Computed values

| crystal | space group | case | theory | unit-cell parameter a [angstrom] | cell parameter along the c axis [angstrom] | average bond length at the dopant site (6 nearest neighbors) [angstrom] | ΔV_atom/V_atom [%] |
|---|---|---|---|---|---|---|---|
| yttrium scandium gallium nitride (YScGaN3) | P3m1, no. 156 | Cd_Ga, 1 in 4 | GGA-PBEsol | 3.270 | 7.719 | 2.328 | 2.688 |